Computed values

| compound | case | method | remark | result |
|---|---|---|---|---|
| unsupported (010) nanosheet comprising 4 cationic layers of orthorhombic Pca21-HfO2 | polar along c, each face carrying 2 H2O per 26 Å² surface cell | HSE06 on r2SCAN+rVV10 geometries | not checked against measurements; sensitive to the arrangement of H; the k-mesh can miss a band edge | ionisation energy (mean of both faces) 8.10 eV; electron affinity (mean of both faces) 1.83 eV; calculated band gap (counting any surface states) 6.3 eV |
| unsupported (001) nanosheet comprising 8 cationic layers of orthorhombic Pca21-ZrO2 | c-axis polarization, 1×2 surface periodicity, positive face gaining and negative face losing 1 O²⁻ per 53 Å² | r2SCAN+rVV10 | the same calculation in HSE06 missed its lab check; the k-mesh can miss a band edge | ionisation energy (from the bulk band edge, polarization's positive face) 7.72 eV; ionisation energy (from the bulk band edge, polarization's negative face) 7.86 eV |
| freestanding (100)-oriented brookite (Pbca) TiO2 film 6 cation layers thick | hkl in the 9.2 × 5.4 × 5.1 Å cell setting, NH-for-O substitution at 1 per 28 Å² on each face | one-shot HSE06 on r2SCAN+rVV10 orbitals and geometries | this method missed its lab check; sensitive to the arrangement of H; the k-mesh can miss a band edge | ionisation energy (from the bulk band edge, mean of both faces) 7.67 eV |
| unsupported (001) nanosheet comprising 6 cationic layers of orthorhombic Pca21-Hf0.5Zr0.5O2 | polar axis along c, alternating Hf and Zr planes, clean surfaces labeled by the as-cut polarization | r2SCAN+rVV10 | not checked against measurements; the film left that phase as it relaxed, and what it became depends on the search; the k-mesh can miss a band edge | ionisation energy (polarization's positive face) 7.30 eV; ionisation energy (polarization's negative face) 7.35 eV; electron affinity (polarization's positive face) 3.23 eV; electron affinity (polarization's negative face) 3.28 eV; calculated band gap (counting any surface states) 4.1 eV |